Q: What does rev-vdW-DF2//r2SCAN+rVV10 give for the reaction Hf* + 4 F* + Hdmae(g) → Hf vacancy + HfF3(dmae)(g) + HF(g) (dmae = 2-dimethylaminoethoxide) at a top Hf atom (originally bonded to 6 F) on (100) HfF4 (1.52 nm² cell) (remark: r2SCAN+rVV10 missed its lab check on which materials etch)?
A: The overall reaction energy per atom removed is 2.44 eV.

Task: estimate the r2SCAN+rVV10 result for the reaction Y* + 3 F* + 3 HNMe2(g) → Y vacancy + Y(NMe2)3(g) + 3 HF(g) at a top Y atom (originally bonded to 3 O and 3 F) on fluorinated bixbyite Y2O3(111) with 3.1 F/nm² (1.94 nm² cell) (remark: this method missed its lab check on which materials etch).
Answer: overall reaction energy per atom removed 13.10 eV

Q: What does HSE06-D3(BJ)//r2SCAN+rVV10 give for the reaction Zr* + 4 F* + 4 HCOOH(g) → Zr vacancy + Zr(HCOO)4(g) + 4 HF(g) at a top Zr atom (originally bonded to 6 F) on β-ZrF4(-111) (1.80 nm² cell) (remark: r2SCAN+rVV10 missed its lab check on which materials etch)?
A: The overall reaction energy per atom removed is 3.31 eV.

Task: estimate the rev-vdW-DF2//r2SCAN+rVV10 result for the reaction Sn* + 4 F* + 4 H2(g) → Sn vacancy + SnH4(g) + 4 HF(g) at a top Sn atom (originally bonded to 6 F) on (001) SnF4 (1.65 nm² cell) (remark: r2SCAN+rVV10 missed its lab check on which materials etch).
Answer: overall reaction energy per atom removed 4.67 eV

Task: estimate the HSE06-D3(BJ)//r2SCAN+rVV10 result for the reaction Sn* + 4 F* + THF(g) → Sn vacancy + SnF4(THF)(g) at a top Sn atom (originally bonded to 5 O and 1 F) on rutile-structured SnO2(110) after surface fluorination to 9.3 F/nm² (1.29 nm² cell) (remark: not checked against measurements; sensitive to the slab's thickness).
Answer: overall reaction energy per atom removed 4.73 eV

Task: estimate the ωB97M-V//r2SCAN+rVV10 result for the etch reaction BaF2(s) + 2 H(Me2amd)(g) → Ba(Me2amd)2(g) + 2 HF(g) (Me2amd = N,N'-dimethylacetamidinate) of bulk crystalline BaF2 (Fm-3m) (remark: only r2SCAN+rVV10 has a lab check's verdict).
Answer: overall reaction energy per atom removed 5.47 eV

Q: What does HSE06-D3(BJ)//r2SCAN+rVV10 give for the etch reaction YF3(s) + 3 H(Me2amd)(g) → Y(Me2amd)3(g) + 3 HF(g) (Me2amd = N,N'-dimethylacetamidinate) of bulk crystalline YF3 (Pnma) (remark: only r2SCAN+rVV10 has a lab check's verdict)?
A: The overall reaction energy per atom removed is 5.37 eV.

Q: What does ωB97M-V//r2SCAN+rVV10 give for the etch reaction GaF3(s) + 2 Hdmae(g) → GaF(dmae)2(g) + 2 HF(g) (dmae = 2-dimethylaminoethoxide) of bulk crystalline GaF3 (R-3c) (remark: only r2SCAN+rVV10 has a lab check's verdict)?
A: The overall reaction energy per atom removed is 1.33 eV.

Task: estimate the HSE06-D3(BJ)//r2SCAN+rVV10 result for the reaction Al* + 3 F* + HCl(g) → Al vacancy + AlF2Cl(g) + HF(g) at a top Al atom (originally bonded to 3 F and 3 O) on fluorinated α-Al2O3(0001), with 10.2 F per nm² (in a rebuilt form of the surface, 1.37 nm² cell) (remark: r2SCAN+rVV10 missed its lab check on which materials etch; the surface has many rebuilt forms, and lower ones may exist).
Answer: overall reaction energy per atom removed 4.72 eV

Task: estimate the HSE06-D3(BJ)//r2SCAN+rVV10 result for the reaction Cu* + 2 Cl* + NH3(g) → Cu vacancy + CuCl(NH2)(g) + HCl(g) at a top Cu atom (originally bonded to 4 Cl) on (001) CuCl2 (1.67 nm² cell) (remark: r2SCAN+rVV10 missed its lab check on which materials etch; a lower magnetic state may exist; its electronic state is in doubt).
Answer: overall reaction energy per atom removed 4.25 eV

Task: estimate the rev-vdW-DF2//r2SCAN+rVV10 result for the reaction Hf* + 4 F* + 2 CH3OH(g) → Hf vacancy + HfF2(OCH3)2(g) + 2 HF(g) at a top Hf atom (originally bonded to 6 F) on HfF4(-111) (1.78 nm² cell) (remark: r2SCAN+rVV10 missed its lab check on which materials etch).
Answer: overall reaction energy per atom removed 3.10 eV

Q: What does HSE06-D3(BJ)//r2SCAN+rVV10 give for the reaction Zr* + 4 F* + 2 iPrOH(g) → Zr vacancy + ZrF2(OiPr)2(g) + 2 HF(g) at a top Zr atom (originally bonded to 6 F; already out on the surface, 6.4 Å from its lattice site) on fluorinated m-ZrO2(-111) with 18.0 F/nm² (in a rebuilt form of the surface, 1.33 nm² cell) (remark: r2SCAN+rVV10 missed its lab check on which materials etch; the last uptake includes an O atom's return to its site; the surface has many rebuilt forms, and lower ones may exist; the surface is metastable, as it has a lower form)?
A: The overall reaction energy per atom removed is 3.10 eV.

Q: What does RPBE//r2SCAN+rVV10 give for the reaction Sc* + 3 F* + en(g) → Sc vacancy + ScF3(en)(g) (en = ethylenediamine) at a top Sc atom (originally bonded to 5 F) on ScF3(100) at its fivefold site (1.62 nm² cell) (remark: not checked against measurements; includes a rearrangement of the surface; the vacancy's form may be peculiar to r2SCAN+rVV10)?
A: The overall reaction energy per atom removed is 3.05 eV.

Q: What does ωB97M-V//r2SCAN+rVV10 give for the etch reaction MgF2(s) + NMe3(g) → MgF2(NMe3)(g) of bulk crystalline MgF2 (P42/mnm) (remark: only r2SCAN+rVV10 has a lab check's verdict)?
A: The overall reaction energy per atom removed is 2.85 eV.

Task: estimate the RPBE//r2SCAN+rVV10 result for the etch reaction NiF2(s) + 2 PMe3(g) → NiF2(PMe3)2(g) of bulk crystalline NiF2 (P42/mnm) (remark: only r2SCAN+rVV10 has a lab check's verdict).
Answer: overall reaction energy per atom removed -0.82 eV

Task: estimate the RPBE//r2SCAN+rVV10 result for the reaction La* + 3 F* + 2 H2O(g) → La vacancy + LaF(OH)2(g) + 2 HF(g) at a top La atom (originally bonded to 9 F) on (0001) LaF3 (1.33 nm² cell) (remark: r2SCAN+rVV10 missed its lab check on which materials etch).
Answer: overall reaction energy per atom removed 4.51 eV

Q: What does r2SCAN+rVV10 give for the reaction Al* + 3 F* + 2 HCOOH(g) → Al vacancy + AlF(HCOO)2(g) + 2 HF(g) at a top Al atom (originally bonded to 5 F) on α-AlF3(11-20) (1.39 nm² cell) (remark: this method missed its lab check on which materials etch)?
A: The overall reaction energy per atom removed is 4.04 eV.

Q: What does HSE06-D3(BJ)//r2SCAN+rVV10 give for the reaction Cd* + 2 F* + 2 CO(g) → Cd vacancy + CdF2(CO)2(g) at a top Cd atom (originally bonded to 7 F) on (111) CdF2 (1.50 nm² cell) (remark: not checked against measurements)?
A: The overall reaction energy per atom removed is 3.82 eV.

Q: What does ωB97M-V//r2SCAN+rVV10 give for the reaction La* + 3 Cl* + 2 PEt3(g) → La vacancy + LaCl3(PEt3)2(g) at a top La atom (originally bonded to 8 Cl) on LaCl3(10-10) (1.96 nm² cell) (remark: not checked against measurements)?
A: The overall reaction energy per atom removed is 3.04 eV.

Task: estimate the ωB97M-V//r2SCAN+rVV10 result for the etch reaction CuCl(s) + CH3OH(g) → Cu(OCH3)(g) + HCl(g) of bulk crystalline CuCl (F-43m) (remark: only r2SCAN+rVV10 has a lab check's verdict).
Answer: overall reaction energy per atom removed 3.80 eV

Q: What does r2SCAN+rVV10 give for the etch reaction CaF2(s) + HI(g) → CaFI(g) + HF(g) of bulk crystalline CaF2 (Fm-3m)?
A: The overall reaction energy per atom removed is 4.24 eV.

Q: What does HSE06-D3(BJ)//r2SCAN+rVV10 give for the etch reaction PdCl2(s) + 2 NMe3(g) → PdCl2(NMe3)2(g) of bulk crystalline PdCl2 (Pnnm) (remark: only r2SCAN+rVV10 has a lab check's verdict)?
A: The overall reaction energy per atom removed is -0.47 eV.

Q: What does r2SCAN+rVV10 give for the reaction Cr* + 3 F* + Hacac(g) → Cr vacancy + CrF2(acac)(g) + HF(g) at a top Cr atom (originally bonded to 5 F) on CrF3(01-12) slab at its fivefold-coordinated site (1.27 nm² cell) (remark: this method missed its lab check on which materials etch; includes a rearrangement of the surface)?
A: The overall reaction energy per atom removed is 5.45 eV.

Q: What does rev-vdW-DF2//r2SCAN+rVV10 give for the reaction Mg* + 2 Cl* + 2 Hdmae(g) → Mg vacancy + Mg(dmae)2(g) + 2 HCl(g) (dmae = 2-dimethylaminoethoxide) at a top Mg atom (originally bonded to 5 Cl) on (10-14) MgCl2 (1.56 nm² cell) (remark: r2SCAN+rVV10 missed its lab check on which materials etch)?
A: The overall reaction energy per atom removed is 3.32 eV.

Task: estimate the HSE06-D3(BJ)//r2SCAN+rVV10 result for the etch reaction SrF2(s) + HI(g) → SrFI(g) + HF(g) of bulk SrF2 (Fm-3m) (remark: only r2SCAN+rVV10 has a lab check's verdict).
Answer: overall reaction energy per atom removed 4.02 eV

Q: What does RPBE//r2SCAN+rVV10 give for the reaction Ni* + HCOOH(g) → Ni(HCOO)(g) + 0.5 H2(g) at the added Ni atom (originally bonded to 3 Ni) on adatom-bearing Ni(111) (1.30 nm² cell) (remark: not checked against measurements)?
A: The overall reaction energy per atom removed is 1.86 eV.

Task: estimate the ωB97M-V//r2SCAN+rVV10 result for the reaction Pb* + 2 F* + SiH4(g) → Pb vacancy + PbHF(g) + SiH3F(g) at a top Pb atom (originally bonded to 7 F) on β-PbF2(111) slab (1.35 nm² cell) (remark: r2SCAN+rVV10 missed its lab check on which materials etch; may include a rearrangement of the surface; the vacancy's form may be peculiar to r2SCAN+rVV10).
Answer: overall reaction energy per atom removed 2.90 eV

Task: estimate the HSE06-D3(BJ)//r2SCAN+rVV10 result for the reaction Mn* + 2 Cl* + 2 iPrOH(g) → Mn vacancy + Mn(OiPr)2(g) + 2 HCl(g) at a top Mn atom (originally bonded to 5 Cl) on (10-14) MnCl2 (1.58 nm² cell) (remark: r2SCAN+rVV10 missed its lab check on which materials etch).
Answer: overall reaction energy per atom removed 4.85 eV

Task: estimate the HSE06-D3(BJ)//r2SCAN+rVV10 result for the etch reaction CuO(s) + 2 HCl(g) + PMe3(g) → CuCl2(PMe3)(g) + H2O(g) of bulk crystalline CuO (P21/c) (remark: only r2SCAN+rVV10 has a lab check's verdict; r2SCAN+rVV10 distorts this crystal's cell).
Answer: overall reaction energy per atom removed -1.36 eV

Task: estimate the HSE06-D3(BJ)//r2SCAN+rVV10 result for the reaction Cr* + 3 CH3COOH(g) → Cr vacancy holding 3 H + Cr(CH3COO)3(g) at a top Cr atom (originally bonded to 5 O) on bare Cr2O3(01-12) (1.32 nm² cell) (remark: r2SCAN+rVV10 missed its lab check on which materials etch; the last uptake includes an O atom's return to its site).
Answer: overall reaction energy per atom removed -1.16 eV

Q: What does HSE06-D3(BJ)//r2SCAN+rVV10 give for the etch reaction NiO(s) + 2 HCl(g) + TMEDA(g) → NiCl2(TMEDA)(g) + H2O(g) (TMEDA = tetramethylethylenediamine) of bulk crystalline NiO (Fm-3m) (remark: only r2SCAN+rVV10 has a lab check's verdict)?
A: The overall reaction energy per atom removed is -1.44 eV.

Task: estimate the HSE06-D3(BJ)//r2SCAN+rVV10 result for the reaction Hf* + 4 Cl* + NH3(g) → Hf vacancy + HfCl3(NH2)(g) + HCl(g) at a top Hf atom (originally bonded to 4 O and 3 Cl) on chlorinated monoclinic HfO2(-111) surface at a Cl coverage of 9.2 nm⁻² (1.31 nm² cell) (remark: r2SCAN+rVV10 missed its lab check on which materials etch; includes the strain of a crowded layer; may include a rearrangement of the surface).
Answer: overall reaction energy per atom removed 2.78 eV